Calculated properties

With r²SCAN with the gap of HSE06, with independent particles, we obtain for Mg5Re2H12 (magnesium rhenium hydride) [R-3m] a 633 nm k value of the film of 0.00 and a Re(ñ) of the film at 633 nm of 2.38.

Calculations on BaMgMo3O8 (barium magnesium molybdenum oxide) [P63mc] with r²SCAN+U yield a theoretical density of 4.95 g/cm³ and a formation energy ΔE_cp relative to the most competing phases of 208 meV atom⁻¹.

Calculations on the (001) surface plane of HoYO2(O2) [Cm] with r2SCAN yield a surface energy of 1.1 J m-2.

Calculations on stannite Cu2HgGeS4 with r2SCAN yield a net spin moment of 0.0 μB per atom.

With r²SCAN+rVV10, we obtain for Li3P (lithium phosphide) [Pm-3n] a fraction of the positive contribution to thermal expansion canceled by modes with negative Grüneisen parameters at 300 K (r2SCAN) of 0.00 % and a tensile modulus × squared mean CLTE (300 K, r2SCAN with dispersion correction) of 97.4 J/(m³ K²).

With r²SCAN+U, we obtain for Cu3Ta4O12 (copper tantalum oxide) [Im-3] a ΔE_f of -2.5 eV atom⁻¹.

Calculations on Cr3SnS8 (chromium tin sulfide) [R-3m] with r2SCAN (remark: the magnetic order is undecided) yield a largest atomic magnetic moment of 2.49 μB, a magnetization of 0.31 T, an absolute value of the spin polarization at E_F of 71 % and a FM stabilisation energy against the most favourable competing order of 1 meV per magnetic atom.

Calculations on Ga3AlGeTe4 [P1] with r²SCANh, of the electrons alone, at long wavelengths yield an optical anisotropy Δn of 0.034 and a RI of 3.042.

With r2SCAN, we obtain for Cs4ZnGa2SnTe8 [P2] a phonon thermal conductivity κ_ph in the direction where it is highest, from the Boltzmann equation with r2SCAN at 300 K of 0.64 W m⁻¹ K⁻¹.

With r2SCAN, we obtain for CrRh3O6 [Pc] a ΔE_f of -1.3 eV atom⁻¹.

Calculations on the (101) surface plane of Sc8Hf3TaN12 (scandium hafnium tantalum nitride) [C2] with r2SCAN yield a work function φ of 2.0 eV.

With r2SCAN, we obtain for SiTe2 [P21/c] a bulk modulus B_0 of 10 GPa.

With r2SCAN, we obtain for Li2CuGe (lithium copper germanide) [F-43m] a ΔE_f of -0.3 eV atom⁻¹.

Calculations on LiCu2VS4 [P-42m] (temperature: 300, mass of: V, mass: 180.9) with Boltzmann equation in r²SCAN, with V's mass set to 180.9 yield a share of κ_lat due to interband phonon tunnelling at 300 K (r2SCAN, Boltzmann equation, mass substitution on one element) of 0.87 %, a r2SCAN BTE 4ph share of heat-carrying phonon scattering at T = 300 K with mass substitution on one element of 17.2 %, a phonon mean free path at 50% cumulative lattice thermal conductivity at 300 K (BTE, r2SCAN, one element's mass changed) of 122.8 nm, a κ_L along a at 300 K (BTE, r2SCAN, one element's mass modified) of 11.86 W m⁻¹ K⁻¹, a b-axis lattice thermal conductivity at 300 K (BTE, r2SCAN) with the atomic mass of one element changed of 11.86 W m⁻¹ K⁻¹ and a lattice thermal conductivity along the c axis at 300 K (BTE, r2SCAN, one element's mass modified) of 4.09 W m⁻¹ K⁻¹.

With phonons alone in r²SCAN, at 300 K, we obtain for Al17P6 (aluminum phosphide) [P-4m2] (spin-orbit: if heavy) a phonon contribution to the electrical resistivity at 300 K at the r2SCAN level, with any spin-orbit coupling (SOC) correction included of 23.53 μΩ·cm and an electron MFP at 300 K (r²SCAN, incl. SOC correction if any) of 9.1 nm.

Calculations on KNi2CoO6 (potassium nickel cobalt oxide) [C2/m] with r²SCAN+U yield a ΔE_f of -1.2 eV atom⁻¹.